Calculated properties

We ran r2SCAN meta-GGA on a Zn substitutional on Nb in B-Nb2O5 and found that its distance from the Zn atom to its nearest neighbour, O (charge -3) is 1.96 Å and its displacement of the Zn atom from the lattice site (charge -3) is 0.07 Å.